A film with its surfaces parallel to the (100) planes of BaPt2Ga2 (thickness ≈ 9 Å, Al substituted for the outermost Ga) was studied in HSE06, where its density of states within about 0.2 eV of the Fermi level equals 0.394 states/eV per atom.
A Pt_Zn center in zinc-blende ZnS (1-in-16 replacement) was studied in r²SCAN+D3(BJ)-ATM, where its net spin moment of the cell equals 2 μB and its largest spin moment on one atom equals 0.846 μB.
A neutral vanadium-on-Ag antisite in KAg2VO4 in I-42m, #121 (32-atom host supercell) was studied in r2SCAN, where its net spin moment of the cell equals 3.926 μB.
A Br_O center in La2C2N4O in C2/c, #15 (1-in-6 replacement) was studied in DD-PBE0, where its computed widest gap near the Fermi level equals 2.423 eV, its computed gap between filled and empty levels equals 2.060 eV, its net spin moment of the cell equals 1 μB and its largest spin moment on one atom equals 0.095 μB.